We ran derived from harmonic phonons (r²SCAN+U, with PBEsol+U's Born charges) on Li2CrO3 (C2/c) and found that its volumetric specific heat at 298 K from r2SCAN+U harmonic phonons is 3.66 MJ/(m³·K).